First-principles data

Ir₂VTaSi₂ (Pm)
functional: r2SCAN
Si 3p electron count per atom (filled states): 3.0
occupied Si 3p band center relative to the valence band maximum: -3.36 eV

PuCa₂Rb₃O₆ (C2/m)
functional: r2SCAN+U
atomic volume: 17.1 Å³ per atom

C₁₄H₇ClN₄O₅ (P-1)
functional: r2SCAN+rVV10
distance between the nearest carbon and chlorine atoms: 1.72 Å

CaMo₂O₁₁Se₂ (P-1)
functional: r2SCAN+rVV10
bulk/shear modulus ratio: 1.52
longitudinal wave speed cL: 4.39 km/s
transverse sound velocity: 2.60 km/s
average acoustic velocity: 2.88 km/s
TD: 357 K
κph,min: 0.92 W/(m·K)